Calculations on the reaction Ru(EtCp)2 → C14H17Ru* + H* (by C-H scission; Ru(EtCp)2 = bis(ethylcyclopentadienyl)ruthenium) at a full inhibitor layer of butanethiol (bound by BuSH → C4H9* + S* + ½ H2; 2.7 per nm²) on clean W(110) (1.48 nm² cell) with rev-vdW-DF2//r²SCAN+rVV10 (remark: not checked against measurements; an unconfirmed saddle; the inhibitors move aside, over an unknown barrier) yield a TS energy relative to separated reactants of 0.78 eV, a reaction barrier from the adsorbed state of 1.60 eV and a shift of the transition-state energy by the inhibitor, inhibited less uninhibited surface, each at its best site of 4.24 eV. Calculations on the reaction [C5H7O2]* + HfI4 → I* + [C5H7O2]HfI3 at a full inhibitor layer of acetylacetone (enol) (bound by Hacac + NH2* → C5H7O2* + NH3; 3.4 per nm²), less one molecule per cell, on amorphous Si3N4 with 4.3 NH2 and 4.3 NH per nm² (1.16 nm² cell) with optB88-vdW//r²SCAN+rVV10 (remark: not checked against measurements; its edge-sharing tetrahedra may be unusually reactive; one patch of a glass that a learned potential made; the slab has a lower form) yield a TS energy relative to separated reactants of 0.32 eV, a reaction barrier from the adsorbed state of 1.99 eV, an E(adsorbed products) − E(separated reactants) of -1.42 eV and a ΔE, separated reactants → separated products of -0.33 eV. Calculations on the reaction [C5H7O2]* + HfCp2Me2 → Me* + [C5H7O2]Hf(C5H5)2Me* (HfCp2Me2 = bis(cyclopentadienyl)dimethylhafnium) at a full inhibitor layer of acetylacetone (enol) (bound by Hacac + OH* → C5H7O2* + H2O; 3.3 per nm²), less one molecule per cell, on amorphous HfO₂ film surface with an areal OH density of 6.7/nm² (1.19 nm² cell) with ωB97M-V//r²SCAN+rVV10 (remark: not checked against measurements; an unconfirmed saddle; one patch of a glass that a learned potential made) yield a TS energy relative to separated reactants of 0.70 eV and a reaction barrier from the adsorbed state of 1.42 eV. Calculations on the reaction [C4H10O3Si]H* + Ru(EtCp)2 → [C4H10O3Si]Ru(EtCp)* + EtCpH (Ru(EtCp)2 = bis(ethylcyclopentadienyl)ruthenium) at a full inhibitor layer of butyltrihydroxysilane (bound by Si(nBu)(OH)3 → SiC4H11O3* + H*; 2.8 per nm²), less one molecule per cell, on methylated a-SiO₂ (SiOCH model) with 2.8 Si-CH₃ and 1.4 OH per nm² (1.45 nm² cell) with optB88-vdW//r²SCAN+rVV10 (remark: not checked against measurements; an unconfirmed saddle; one patch of a glass that a learned potential made; the slab may have a lower form) yield a TS energy relative to separated reactants of 0.47 eV and a reaction barrier from the adsorbed state of 1.66 eV. With rev-vdW-DF2 on r²SCAN+rVV10 geometries, we obtain for the reaction Al-O + H2O → Al-OH + H-O of one molecule with one Al-O bond in Al₂O₃ with an amorphous structure (at one 1.79 Å bond picked as typical, with the attacked Al bonded to 4 O, and the leaving O to 3 Al at angles of 125° and 134° to the bond) (remark: barely checked against measurements; a learned potential made the glass; other bonds change too; probably about 0.2 eV too low, to judge by coupled cluster on molecules; the search is unsure in glasses with a metal; the attacked bond doesn't fully break) an energy of the transition state with respect to the separated reactants (free molecule and glass) of 2.48 eV. With optB88-vdW//r²SCAN+rVV10, we obtain for the reaction HfCl4 → HfCl3* + Cl* at a full inhibitor layer of acetic acid (bound by AcOH → C2H3O2* + ½ H2; 7.6 per nm²) on clean Ru(0001) (1.57 nm² cell) (remark: not checked against measurements; the inhibitors move aside, over an unknown barrier) a TS energy relative to separated reactants of 1.45 eV, a reaction barrier from the adsorbed state of 1.92 eV, a shift of the transition-state energy by the inhibitor, inhibited less uninhibited surface, each at its best site of 3.69 eV and an E(adsorbed products) − E(separated reactants) of 0.96 eV. Calculations on the reaction O-H* + HfCl4 → O-HfCl3* + HCl on TiN(111), with a full layer of O in the places of the next N, and H on one O in three (0.93 nm² cell) with rev-vdW-DF2//r²SCAN+rVV10 (remark: r2SCAN+rVV10 missed its lab check on barriers; a higher saddle may lie on the way; other bonds change too) yield a TS energy relative to separated reactants of -0.89 eV. With optB88-vdW//r²SCAN+rVV10, we obtain for the reaction RuO4 → RuO3* + O* at a full inhibitor layer of 1,3-dimethylimidazol-2-ylidene (bound by IMe → C5H7N2* + ½ H2; 3.4 per nm²), less one molecule per cell, on clean Cu(111) (1.48 nm² cell) (remark: not checked against measurements; the inhibitors move aside, over an unknown barrier) a TS energy relative to separated reactants of -2.51 eV, a reaction barrier from the adsorbed state of 0.63 eV, a shift of the transition-state energy by the inhibitor, inhibited less uninhibited surface, each at its best site of -0.62 eV and an E(adsorbed products) − E(separated reactants) of -2.70 eV. Calculations on the reaction Ru(EtCp)2 → Ru(EtCp)* + EtCp* (Ru(EtCp)2 = bis(ethylcyclopentadienyl)ruthenium) at a full inhibitor layer of bis(dimethylamino)dimethylsilane (bound by SiMe2(NMe2)2 → SiC6H17N2* + ½ H2; 2.0 per nm²) on clean Mo(110) (1.54 nm² cell) with rev-vdW-DF2//r²SCAN+rVV10 (remark: not checked against measurements; from a constrained structure, not a true saddle; the inhibitors move aside, over an unknown barrier) yield a TS energy relative to separated reactants of 0.81 eV, a reaction barrier from the adsorbed state of 1.49 eV and a shift of the transition-state energy by the inhibitor, inhibited less uninhibited surface, each at its best site of 2.97 eV.